Calculated properties

- CuCoIrO6 in P-1: r2SCAN+U electric field gradient Vzz at Ir 12.4 ×10²¹ V/m², quadrupole asymmetry parameter for iridium 0.39